hydroxylated m-HfO2(-111) surface (OH coverage: 2.3 nm⁻² terminal, 2.3 nm⁻² bridging), band of the skeletal bend at Si bonded to two C, N and O (mixed with the Hf-O stretch of O bonded to Hf and Si; the higher in wavenumber of 2 such; one mode per cell) at the reacting site after the step O-H* + SiMe2(NMe2)2 → O-SiMe2(NMe2)* + HNMe2, 1.3 nm² cell by rev-vdW-DF2 (remark: such values missed their lab check in r2SCAN+rVV10; the product may have lower forms; less sure, as it couples to atoms that were held) => band position (harmonic approximation) 472 1/cm
N2H4* + Br* → NH2NH* + HBr* on Mo(110) predosed to 5.3 Br per nm², 1.12 nm² cell by RPBE//rev-vdW-DF2 (remark: the layer rearranges into a higher form than its reference, and a lower one may exist; the clean surface's value is doubtful) => transition-state energy relative to that on the clean surface, both referenced to the gas phase 1.25 eV
reactant-side complex (gas-phase ligand exchange, TaF5 + SiH(CH3)3 → TaHF4 + SiF(CH3)3), singlet by ωB97X-D3(BJ) => Si-F bond distance (bond that forms during the reaction) 3.12 Å, bond order (Mayer) of the Si–F bond formed on going from reactants to products 0.00
Al0.67Sc0.33N:Ca,O (rock salt, Ca cation fraction 4.17%, O anion fraction 4.17%), stress-free, one quasi-random Al30Sc16Ca2N46O2 cell by r2SCAN+rVV10 => Q_Bader(Al), mean 2.52 e, Q_Bader(Sc), mean 1.90 e, Q_Bader(Ca), mean 1.39 e, Q_Bader(N), mean -2.29 e, Q_Bader(O), mean -1.63 e
polar orthorhombic (Pca21) ZrO2 with Ce on 6.25% of the cation sites, stress-free, one quasi-random Zr30Ce2O64 cell by PBEsol (remark: not checked against measurements) => isotropic aggregate bulk modulus, (KV + KR)/2 206 GPa, GH 99 GPa
bare tungsten(110), reaction Ta(NtBu)(NMe2)3 → Ta(NtBu)(NMe2)2* + NMe2* (Ta(NtBu)(NMe2)3 = (tert-butylimido)tris(dimethylamido)tantalum) at a full inhibitor layer of aniline (bound by aniline → C6H6N* + ½ H2; 2.0 per nm²), 1.48 nm² cell, gas at 10 Pa by transition-state theory on optB88-vdW//r2SCAN+rVV10 (remark: not checked against measurements; with estimated vibrations) => log10 of the first-order rate constant for reaction of the adsorbed species, in s⁻¹, at 250 °C 2.6
w-GaN:Sc with Sc at 33.3% of cation sites, (0001) film at 0% biaxial strain, one quasi-random Ga32Sc16N48 cell, single domain by r2SCAN (remark: the same calculation in r2SCAN+rVV10 missed its lab check) => piezoelectric modulus d33,f of a laterally clamped film along the surface normal 6.95 pm/V
bare θ-TaN(0001), ending in Ta, etch step Cl2(g) → 2 Cl (each on 3 Ta) (Cl2 breaking its Cl-Cl bond), 0.89 nm² cell by RPBE//r2SCAN+rVV10 (remark: not checked against measurements; its electronic state is in doubt; the surface is metastable, as it has a lower form) => reaction energy referenced to the separated reactants -5.92 eV
the gas-phase dissociation ZnEt(nBu) → ZnEt + nBu by PBE0-D3(BJ)//ωB97X-D3(BJ) (remark: not checked against measurements) => 0 K bond dissociation energy 2.73 eV
amorphous oxide of In and Zn in the atomic ratio 1:1, O atom (bonded to 2 In and 1 Zn; 2.79 Å from the defect) at an O vacancy holding one H (charge +1; as H on metal; the missing O was bonded to 4 In; nearest metals In at 2.1 Å, In at 2.1 Å, In at 2.4 Å, In at 2.5 Å and In at 3.6 Å) by r2SCAN (remark: not checked against measurements; a learned potential made the glass; without the cell's charged background, about 0.2 eV higher per unit of positive charge; with the core hole its sign may differ) => initial-state O 1s core-level shift (CLS) from the mean O binding energy in the defect-free film -0.30 eV, ΔEB(O 1s, initial state) with respect to the same site in the defect-free cell 0.06 eV
tetragonal ZrO2:Si (P42/nmc, Si at 6.25% of cations), clamped to the polar phase's (001) plane at +1% biaxial strain, in its own lowest orientation, one quasi-random Zr30Si2O64 cell by LDA (remark: the same calculation in r2SCAN+rVV10 missed its lab check; the tetragonal cell is distorted, and is tetragonal only on average) => E_rel (reference: monoclinic film) -2.8 meV per formula unit
cleavage of the Si–Si bond in the Si cluster model Si(OH)3-SiH3 by aqueous F⁻, 2 further explicit waters, etchant at 1 mol/L, associative path by LC-ωPBE-D3(BJ)/SMD//B3LYP-D4 (remark: this method missed its lab check; the change with temperature is unreliable; B3LYP-D4 and ωB97M-V disagree, so the saddle may be misplaced) => base-10 logarithm of the per-bond Eyring rate in s⁻¹ at 80 °C and an etchant concentration of 1 mol L⁻¹ 2.6
TaPtTe5 (space group Cmcm, #63), r2SCAN structure, axes a < b < c by PBEsol + Boltzmann transport with a constant mean free path (remark: the same calculation in r2SCAN missed its lab check; without dispersion, so weakly bound layers or chains may lie too far apart; so anisotropic that a polycrystal's value can lie far from the mean) => single-band carrier concentration at 295 K from the absolute value of the mean RH 0.715 ×10²² cm⁻³, Hall mobility at 295 K divided by the mean free path in nm 2.16 cm² V⁻¹ s⁻¹
bare ruthenium(0001), (cyclopentadienyl)tris(dimethylamido)hafnium adsorbed on a full inhibitor layer of butanal (bound by butanal → C4H7O* + ½ H2; 3.8 per nm²), less one molecule per cell,, 1.57 nm² cell by transition-state theory on optB88-vdW//r2SCAN+rVV10 (remark: not checked against measurements; the inhibitors move aside, over an unknown barrier; with estimated vibrations) => activation energy of non-dissociative desorption at 250 °C (Arrhenius) 1.03 eV, log10 of the first-order rate constant for molecular desorption in s⁻¹ at 150 °C 6.8, log10 of the first-order rate constant for molecular desorption in s⁻¹ at 250 °C 9.2, log10 of the first-order rate constant for molecular desorption in s⁻¹ at 350 °C 10.8
amorphous mixed oxide of indium, gallium and zinc in the atomic proportions 2:1:2, 12 O atoms (those within 4 Å of the defect) at an O vacancy holding one H (charge +1; as H on metal; the missing O was bonded to 1 In, 1 Ga and 1 Zn; nearest metals Ga at 1.8 Å, Zn at 1.9 Å, In at 2.2 Å, In at 3.5 Å and Ga at 3.5 Å) by r2SCAN (remark: not checked against measurements; a learned potential made the glass; without the cell's charged background, about 0.2 eV higher per unit of positive charge) => mean initial-state ΔEB(O 1s) relative to the same atoms with no defect 0.17 eV
solid Cu2(C6H10)2(C2O4) (C6H10 has SMILES CCC#CCC, C2O4 has SMILES O=C([O-])C(=O)[O-]), molecular crystal, space group P21/c, 2 formula units per primitive cell by rev-vdW-DF2 => mean Cu-O bond length 1.993 Å, mean Cu-C bond length 1.938 Å, shortest intermolecular C···C distance 3.20 Å, shortest intermolecular H···H distance 2.20 Å, closest intermolecular O···H contact 2.58 Å, shortest intermolecular Cu···Cu distance 3.15 Å